DFT-r2SCAN predicts that Ca4Pd3Sb8 (calcium palladium antimonide) in P-4m2 has a DOS within ~0.4 eV of EF of 0.585 states/eV per atom.
DFT-HSE06 predicts that a (100)-oriented surface of Ti2WCu4Al intermetallic in P21/m (11.6 Å film) has a calculated E_gap of 0.00 eV.
DFT-HSE06 gives Zr substituting for La in La2Pd3AuAs4 in C222 (1 in 6) a ΔE_sub of 2.97 eV.
DFT-PBEsol predicts that a neutral vacancy on the Si sublattice (site 2 of 2) in Fe2AlSi (iron aluminum silicide) in Pm-3m (32-atom cell) has a DOS within ~0.4 eV of EF of 0.816 states/eV per atom, a near-EF spin polarization of -42.47 %, a net magnetic moment of the simulation cell (spin only) of 7.473 μB and a maximum site-projected spin moment of 0.858 μB.
DFT-PBEsol predicts that the (100) surface of Ta4NbGe3 in I4/mcm (10.1 Å film) has a WF of 4.56 eV.
DFT (LDA) gives Pt incorporated on the Rh sublattice in MnRhCoGe (manganese rhodium cobalt germanide) in F-43m (1 in 8) a DOS within ~0.4 eV of EF of 0.599 states/eV per atom, a near-EF spin polarization of -9.12 %, a net magnetic moment of the simulation cell (spin only) of 40.47 μB and a maximum site-projected spin moment of 3.266 μB.
DFT-PBEsol predicts that Mg2CdZnS3Te in Pm has a GH of 17.70 GPa, a polycrystalline Young's modulus (Hill) of 48.02 GPa, a highest phonon frequency at q = 0 for the cell used in the calculation of 345.0 cm^-1, a ΔE_mix vs. Pm Cd3ZnS3Te and Pm Mg3ZnS3Te of 12.84 meV/atom, a νH of 0.357 and a polycrystalline longitudinal elastic wave velocity vl of 4.556 km s⁻¹.
HISS predicts that a neutral vacancy on the Sr sublattice (18-fold site) in SrPt5Sb (strontium platinum antimonide) in P-1 (42-atom cell) has a DOS within ~0.4 eV of EF of 0.430 states/eV per atom.